DFT results

formula & case & method & remark & Cu 2p3/2 core-level binding energy (CLBE, Fermi-level reference, aligned to one measured peak) [eV] & Cu 2p3/2 relative binding energy (substrate line set to zero) [eV] \\
\hline
clean (111) surface of copper & surface Cu atom (bonded to 9 Cu, and to Ru of the adsorbate; level with the adsorbate-free surface's top heavy atom; one of 2 alike) beside intact adsorbed tricarbonyl(1,3-cyclohexadiene)ruthenium, adsorbate coverage of 1.14 per nm² & RPBE ΔSCF on r²SCAN+rVV10 geometries & its lab check passed, but had no case like this; partly dissociated, with a bond stretched by over 18%; at best metastable, as a reacted form is lower & 932.64 & -0.17 \\